Computed values

Compound  Space group  Case  lab value  Theory  Remark  Result
In3 Ni2 Sn1  Pn-3m  -  -  SevenNet-l3i5 (machine-learned potential)  -  v_t (polycrystal) 1.708 km/s; Debye temperature from elastic constants 210.6 K
B6 Fe3 Ni20  Fm-3m  neutral O in an interstitial position, 29-atom supercell, referenced to the pure elements  -  r2SCAN  doubtful: it includes the strain energy of another functional's geometry  defect formation enthalpy ΔH_f 2.6 eV
Cl8 Cs3 I4 K1 Te2  P-4m2  -  -  RS-DDH  -  optical transition energy (median) 7.291 eV
Al1 Mo1 Ti1 W1 (110)  F-43m  6.6 Å thin film  -  r2SCAN+SOC  -  electronic DOS in a window of about ±0.2 eV centered on the Fermi energy 0.767 states/eV per atom
Ga2 In1 La3 Pt3  Amm2  -  -  r2SCAN  -  formation energy from the elements -1.1 eV per atom
Al4 As1 In1 P4  R3m  -  -  HSE06  -  computed widest gap in the density of states around E_F 1.926 eV; computed gap between the highest occupied and lowest unoccupied levels 1.926 eV
Cu4 Rh1 Sc1  F-43m  -  -  rev-vdW-DF2  -  electronic DOS in a window of about ±0.4 eV centered on the Fermi energy 0.621 states/eV per atom
Al1 Co1 Cu3  I4mm  -  -  LDA  -  net spin moment 0.3 μ_B/atom
AlB2-type TaB2  P6/mmm  (11-20) surface, 7.7 Å film  TaB2 (P6/mmm): work function = 4.09 eV (298 K)  LDA  -  work function 5.1 eV
Co1 Fe2 Mn1 Ni2  P4mm  -  -  PBEsol+DMFT  -  long-time d-shell moment in the paramagnet (maximum over sites) 2.015 μB; largest unscreened (instantaneous) d-shell local moment 2.478 μB
NbMo3S7Se  Pm  Bi substituting for Mo (next to 6 S), 1 in 6  -  GFN1-xTB (tight binding)  doubtful: it relaxed to a cell whose proportions differ from the given one's by over 8%  electronic DOS in a window of about ±0.4 eV centered on the Fermi energy 0.313 states/eV per atom
BiSb2GaSe6  -  Cd substituting for Ga in a sheet, 1 in 4  -  PBEsol  doubtful  work function 5.5 eV
Fe9PtNi2  P4/mmm  Cu substituting for Fe (next to 8 Fe), 1 in 18  -  r2SCAN  doubtful: it includes the strain energy of another functional's geometry  substitution energy 1.8 eV
Fe2 Ga1 Ni1  I4/mmm  -  -  PBEsol  -  cell parameter a 3.473 Å; c lattice constant 7.521 Å; density 8.788 g/cm³; nearest-neighbor distance averaged over all atoms 2.456 Å; smallest interatomic separation 2.456 Å
Ge9Si2C  P3m1  neutral Ge vacancy (site 2 of 9), 48-atom cell  -  LDA  -  electronic DOS in a window of about ±0.4 eV centered on the Fermi energy 0.154 states/eV per atom
KZnP  P63/mmc  As substituting for P, 1 in 8  -  r2SCAN  -  cell parameter a 4.079 Å; c lattice constant 10.16 Å; mean dopant–neighbour distance over the 3 closest atoms 2.414 Å; ΔV/V (per-atom volumes) 1.062 %